Formula	Case	Functional	Remark	Initial-state Ga 2p core-level binding energy shift relative to the pristine crystal for an atom 2.3 Å from the defect center [eV]	Initial-state Ga 2p core-level binding-energy shift relative to the perfect crystal, averaged over 2 atoms 2.5 Å from the defect center [eV]	Initial-state P 2p core-level binding energy shift relative to the pristine crystal for an atom 3.1 Å from the defect center [eV]	Initial-state P 2p core-level binding-energy shift relative to the perfect crystal, averaged over 2 atoms 3.2 Å from the defect center [eV]	Initial-state P 2p core-level binding-energy shift relative to the perfect crystal, averaged over 2 atoms 3.7 Å from the defect center [eV]	Initial-state P 2p core-level binding-energy shift relative to the perfect crystal, averaged over 2 atoms 3.9 Å from the defect center [eV]
gallium monophosphide	complex formed by substitutional Cd on the Ga site and the P vacancy, charge state -2	r²SCAN	such values missed their lab check, which had only other elements; one k-point can split like atoms by about 0.3 eV	-0.90	-0.09	-0.87	-0.97	-0.43	-0.76